First-principles data

- trigonal CsKBr2(11-20) surface [P-3m1, trigonal], t_film = 7.1 Å: DFT-PBEsol conduction band minimum below the vacuum level 1.55 eV
- PbSnSeTe [R3m], (11-20) surface, 8.8 Å film: DFT-PBE conduction band minimum below the vacuum level 3.77 eV
- rhombohedral Li2TaNbO6(11-20) surface [R-3, rhombohedral], t_film = 7.8 Å: DFT-PBE conduction band minimum below the vacuum level 4.16 eV
- rhombohedral NaBiSSe(11-20) surface [R3m, rhombohedral], t_film = 8.3 Å: HSE06@PBE conduction band minimum below the vacuum level 2.95 eV